First-principles data

[r2SCAN] Al1 O28 Si7 Tc1 Y7 (#1): mass density = 4.18 g cm⁻³, energy above the convex hull of competing phases = 59 meV/atom, atomization energy per atom = 6.74 eV per atom
[r2SCAN+rVV10] copper monoselenide (CuSe) (#61): mass density = 6.68 g cm⁻³, energy above the convex hull of competing phases = 102 meV/atom, atomization energy per atom = 3.49 eV per atom; vs lab value: CuSe (P63/mmc): cohesive energy = 603 kJ/mol (heats of formation); CuSe (klockmannite (α), P63/mmc): density = 5.99 g/cm³